amorphous In-Zn oxide (In:Zn = 1:1), hydroxyl's O at interstitial H (charge -1; with two electrons trapped on metals)
functional: r2SCAN
remark: such values missed their lab check; a learned potential made the glass; most sites may ionize in a larger cell; some sites aren't minima in HSE06; most sites include a lasting rearrangement of the glass; most sites are probably less stable than at charge +1
size of the quadrupole coupling C_Q of ¹⁷O (mean over the 7 sites where it's bonded to 3 In): 5.36 MHz
size of the quadrupole coupling C_Q of ¹⁷O (mean over the 3 sites where it's bonded to 1 In and 2 Zn): 5.41 MHz
size of the quadrupole coupling C_Q of ¹⁷O (mean over the 4 sites where it's bonded to 3 Zn): 4.97 MHz

rutile titanium dioxide in P4_2/mnm, no. 136, Tc_Ti, charge +2, spin 1/2, about C2 symmetry, nucleus: O with 3 Ti at 1.90 to 2.04 Å, 3.57 Å from the atom with the most spin, mean of 2 alike
functional: PBEsol on HSE06 geometries
remark: the sign means little, as η is near 1
quadrupole coupling eQVzz/h of ¹⁷O: -1.23 MHz

reaction Ir(CH2CHCH2)(CO)3(g) + HCHO(g) → Ir(s) + CH2CCH2(g) + 4 CO(g) + 3/2 H2(g)
functional: r2SCAN+rVV10//rev-vdW-DF2
remark: this method missed its lab check, putting depositions too far uphill
electronic reaction energy: 3.98 eV
reaction free energy with each gas at 1 bar (200 °C): 0.51 eV
reaction free energy with each gas at 1 bar (300 °C): -0.10 eV
reaction free energy with each gas at 1 bar (400 °C): -0.72 eV

atomic Al adsorbed on Al-terminated D023-ZrAl3(110)
functional: rev-vdW-DF2
remark: this method missed its lab check
formation energy (against Al(s)): 0.01 eV